Formula; Space group; System; Theory; Remark; Result
monoclinic hafnium(IV) oxide; P21/c; Ir interstitial defect (Ir_i), charge +2, spin 1/2, about Ci symmetry, nucleus: O with 4 Hf at 2.19 to 2.28 Å, 2.64 Å from the atom with the most spin, mean of 2 alike; HSE06; -; "isotropic hyperfine interaction with the oxygen-17 nucleus -50.5 MHz; ¹⁷O anisotropic HFCC A_aniso (A∥ = A_iso + 2A_aniso) -13.3 MHz; site spin magnetisation (Voronoi-cell integration) 0.088 electrons; l = 0 projected spin population in the atom's PAW sphere 0.006 electrons; net p-electron spin within the atom's projector augmented-wave sphere 0.067 electrons"
m-zirconium(IV) oxide; -; Cl–Nb complex (Cl_O–Nb_Zr), charge 0, spin 1, on the O site with 3 Zr at a mean 2.09 Å, about C1 symmetry, nucleus: O with 1 Nb at 2.11 Å and 3 Zr at 2.14 to 2.26 Å, 2.11 Å from the atom with the most spin; HSE06; -; "isotropic hyperfine interaction with the oxygen-17 nucleus -0.09 MHz; ¹⁷O anisotropic HFCC A_aniso (A∥ = A_iso + 2A_aniso) -2.77 MHz; C_Q(¹⁷O) -0.83 MHz; η 0.38; site spin magnetisation (Voronoi-cell integration) 0.080 electrons; net p-electron spin within the atom's projector augmented-wave sphere 0.024 electrons"
alpha-aluminum(III) oxide; -; Ga–Ga complex (Ga_Al–Ga_Al), charge -1, spin 1/2, about C1 symmetry, nucleus: O with 2 Al at 1.80 to 1.89 Å and 1 Ga at 1.86 Å, 2.29 Å from the atom with the most spin; r²SCAN on HSE06 geometries; "this charge is never the stable one; in a test radical the isotropic part was over 25% off the all-electron value"; "isotropic hyperfine interaction with the oxygen-17 nucleus -74.2 MHz; ¹⁷O anisotropic HFCC A_aniso (A∥ = A_iso + 2A_aniso) -5.97 MHz"